Simulation summary

compound & symmetry & case & method & remark & result \\
\hline
FeV$_4$O$_{12}$ & P1 & - & r2SCAN+U & - & volume 13.9 Å³ per atom \\
Au$_3$ScO$_6$ & P$\bar{1}$ & Cr$_{Sc}$, chemical potentials set by the host's decomposition products & r2SCAN with HSE06 band edges & - & formation energy with Fermi level in mid gap 0.93 eV \\
BaGeTeO6 & P-6c2 & Te on Ge's site, in the growth that favours it most & r2SCAN with HSE06 band edges & further charges may be stable & formation energy with Fermi level at valence band top (charge +2) -4.35 eV; formation energy with Fermi level at valence band top (charge +1) -1.30 eV; formation energy with Fermi level at valence band top (charge 0) 1.71 eV \\
NiAu$_2$Sn$_2$ & I4$_1$/amd & - & DFT-r2SCAN & - & field gradient Vzz (Au) 6.06 ×10²¹ V/m²; field gradient's asymmetry (Au) 0.81 \\